First-principles data

crystal & symmetry & functional & formation enthalpy [eV atom⁻¹] \\
\hline
Ag$_5$PO$_4$ & #3 & r2SCAN+rVV10 & -0.96 \\
Nb3Si2 & P4/mbm & r²SCAN & -0.70 \\
MnFe$_2$Pd & #71 & r²SCAN & -0.07 \\
NdAlBi$_2$ & #98 & r2SCAN+rVV10 & -0.57 \\